DFT results

We ran r²SCAN on Mg$_{3}$Ir$_{4}$Si [I4/mmm] and found that its wavelength of the dip in reflectivity is 680 nm and its reflectance at the dip is 42 %. When Ca3PdSn3Ge2 [P-62m] is calculated with r²SCAN, the volume-normalized absorption cross section of a small nanosphere in water (400–700 nm) is 15 μm²/μm³ and the volume-normalized absorption cross section of a small nanosphere in water (700–1350 nm) is 5.7 μm²/μm³. We ran r²SCAN on MnPd$_{3}$Ga [C2/c] and found that its mean Bader charge on manganese atoms is 0.92 e, its mean Bader charge on palladium atoms is -0.49 e and its mean Bader charge on gallium atoms is 0.54 e. When SrLaIr$_{4}$ [F-43m] is calculated with r²SCAN, the color coordinate L* is 87, the CIELAB a* is -3, the CIE 1976 b* coordinate is 10 and the CIELAB chroma C* is 10. When Ni$_{2}$(SO$_{4}$)$_{3}$ [C2/c] is calculated with r2SCAN+U, the mean Bader charge on nickel atoms is 1.53 e, the mean Bader charge on sulfur atoms is 4.12 e and the mean Bader charge on oxygen atoms is -1.28 e. We ran r²SCAN on Hf2ZrNi2Pd2Sb4 [Pm] and found that its Hf 5d partial density of states at the Fermi level per eV per Hf atom is 0.41, its Zr 4d partial density of states at the Fermi level per eV per Zr atom is 0.46, its Ni 3d partial density of states at the Fermi level per eV per Ni atom is 0.27, its Pd 4d partial density of states at the Fermi level per eV per Pd atom is 0.12, its Sb 5s partial density of states at the Fermi level per eV per Sb atom is 0.012 and its Sb 5p partial density of states at the Fermi level per eV per Sb atom is 0.11. We ran r²SCAN on Pd$_{2}$AgSe [Cmcm] and found that its unscreened intraband plasma energy is 4.72 eV, its minimum unscreened ħω_p over polarizations is 4.29 eV, its −Re(ε)/Im(ε) at a wavelength of 633 nm is 0.22, its solar energy absorption of an opaque layer is 37 %, its visible light transmission (VLT) through a 10 nm film is 30 % and its hyperbolic bandwidth is 0.00 eV. When Mn$_{7}$GaN$_{2}$ [P4/mmm] is calculated with r²SCAN, the number of electrons in occupied 3d states per Mn atom is 5.6, the occupied Mn 3d band center relative to the Fermi level is -3.42 eV, the number of electrons in occupied 4s states per Ga atom is 1.4, the occupied Ga 4s band center relative to the Fermi level is -7.37 eV, the number of electrons in occupied 4p states per Ga atom is 2.9 and the occupied Ga 4p band center relative to the Fermi level is -3.38 eV. When Ca$_{3}$FeN$_{3}$ [Cmcm] is calculated with r²SCAN, the formation energy is -0.9 eV atom⁻¹. We ran HSE06 on CoRhAsO6 [P-31c] and found that its computed VBM–CBM gap is 0.3 eV. We ran r²SCAN on Ag$_{3}$GeP$_{7}$ [P2$_{1}$/m] and found that its mean Bader charge on silver atoms is 0.16 e, its mean Bader charge on germanium atoms is 0.50 e and its mean Bader charge on phosphorus atoms is -0.14 e. We ran HSE06 on BaNbF6 (barium niobium fluoride) [P-1] and found that its computed smallest direct gap is 2.38 eV. When Na3SnSi3O9F [C2/m] is calculated with r²SCAN, the conduction-band effective mass at 15° from [10−1] is 0.50 m0, the conduction-band effective mass at 13° from [101] is 0.55 m0 and the electron mass parallel to the b-axis is 0.56 m0. When Tl2Mg2US6 (thallium magnesium uranium sulfide) [C2/m] is calculated with HSE06, the computed VBM–CBM gap is 2.1 eV. When Ta$_{4}$NbS$_{8}$ [P6$_{3}$/mmc] is calculated with HSE06, the computed VBM–CBM gap is 0.0 eV. We ran r2SCAN+U on PbCoOsO6 [P312] and found that its effective mass of electrons in the (001) plane is 1.8 m0 and its electron effective mass along c is 0.39 m0.